SrCoSc₂S₆ [Cm] was studied in DFT (r2SCAN) (remark: the magnetic order is undecided), where its magnetic moment per atom equals 0.00 μ_B/atom.